Ti6PdPt (Pm-3, no. 200) was studied in EAM (force field), where its lowest optical phonon at the zone centre (negative if imaginary) equals 76.14 cm⁻¹.
BaPbHf2O6 (Pmm2) was studied in r²SCAN, where its lowest optical phonon at the zone centre (negative if imaginary) equals 36.93 cm⁻¹.
Within GGA-PBEsol, Pt2Ni3IrAl6 (Amm2, no. 38) is found to have a formation energy of -0.78 eV/atom.
Co3CuNi2 (P3m1, no. 156) was studied in MACE-MPA-0 (machine-learned potential) (remark: without LO-TO splitting), where its highest zone-center phonon equals 266 cm-1.
Within CHGNet 0.3.0 (machine-learned potential), MnCoF6 (R-3, no. 148) is found to have an elastic constant C44 of 37.19 GPa, a Poisson's ratio (Hill average) of 0.191, a longitudinal speed of sound in a polycrystal of 3.929 km/s, a transverse speed of sound in a polycrystal of 2.428 km/s and an elastic Debye temperature of 342.8 K.
MgHg3STe3 (R3m) was studied in GGA-PBEsol, where its volume equals 32.0 Å³/atom.
NbMo4Co (F-43m, no. 216) was studied in GGA-PBEsol (remark: not the ground state), where its elastic constant C44 equals 77.78 GPa, its largest spin moment on one atom equals 1.610 μB, its Poisson's ratio (Hill average) equals 0.376, its longitudinal speed of sound in a polycrystal equals 5.518 km/s, its transverse speed of sound in a polycrystal equals 2.463 km/s and its elastic Debye temperature equals 329.2 K.
AlB2-type TaB2 was studied in optB88-vdW, where its density of states within about 0.2 eV of the Fermi level equals 0.344 states/eV per atom and its mean Fermi velocity equals 8.554 10⁵ m/s.